First-principles data

formula; symmetry; functional; remark; formation energy [eV per atom]
AlB2GaInSb5; Cm; r2SCAN; -; 0.1
CCrNZr; R3m; r2SCAN; "not the ground state; doubtful: it includes the strain energy of another functional's geometry"; -0.9
Au4Ba3Pd4Pt; P2; r2SCAN; -; -0.6
Ba2Nb2O8Sr; R-3m; r2SCAN; -; -3.2
wurtzstannite Cu2GeHgS4; -; WC; doubtful: it includes the strain energy of another functional's geometry; -0.4
HfNiGe; P63mc; SevenNet-0 (machine-learned potential); -; -0.7
In2Se8Zn5; I-4m2; r2SCAN; -; -0.8
In3Pt2Y2; C2/m; r2SCAN; -; -0.9
C2KNa; Pnma; SCAN+rVV10; doubtful: it includes the strain energy of another functional's geometry; 0.1
AlGa2HfNiRu2Ti2; Amm2; rSCAN; doubtful: it includes the strain energy of another functional's geometry; -0.6
LaIrRhSnP; P4/nmm; PET-OMat-S (machine-learned potential); -; -0.9
AlAs7Ga6InSb; Cm; PBEsol; -; -0.3
C6Ge2Si3Sn; P1; r2SCAN; -; 0.5
NV8; P42/mnm; PBEsol; -; -0.4
Sn3SiGe; Imma; HSE06; -; 0.1
Ta3W2Mo3; Immm; r2SCAN+SOC; doubtful: it includes the strain energy of another functional's geometry; -0.2